DFT results

Task: estimate the Meep, on r2SCAN result for Ba2CuGa in R3m, #160.
Answer: wire-grid polarizer extinction ratio at 365 nm 12.3 dB and wire-grid transmission for the passed polarisation at 365 nm 60 %